Simulation summary

We ran LDA on H₈P₂ClF (No. 216) (remark: doubtful: it includes the strain energy of another functional's geometry) and found that its energy of formation is -0.4 eV per atom.